Substitutional tin next to substitutional gold in Si (charge +1, spin 1, about C3v symmetry, nucleus: Si with 4 Si at 2.36 to 2.37 Å, 5.73 Å from the atom with the most spin, mean of 3 alike) was studied in hybrid DFT (HSE06) (remark: the ground state is unsure), where its Voronoi spin population of the atom equals 0.023 electrons, its PAW-sphere s spin population of the atom equals 0.001 electrons, its p-orbital spin population in the atom's PAW sphere equals 0.010 electrons and its d-projected spin magnetization within the atom's PAW sphere equals 0.001 electrons.
The band of the O-H stretch of hydrogen-bonded OH bonded to Hf and Si (one mode per cell) at the reacting site after the step O-Hf(C5H5)(OH)2* + H2O → O-Hf(OH)3* + CpH (earlier: HfCp(NMe2)3 binds at O-H and loses NMe2 as HNMe2, then H2O replaces the grafted group's NMe2 with OH, releasing HNMe2 (twice)) on (101) surface of α-cristobalite SiO2 with 4.9 Q³ silanols/nm² (1.6 nm² supercell) was studied in DFT (PBEsol) (remark: the product may have lower forms), where its d_avg of the bonds involved in the stretching mode equals 1.007 Å.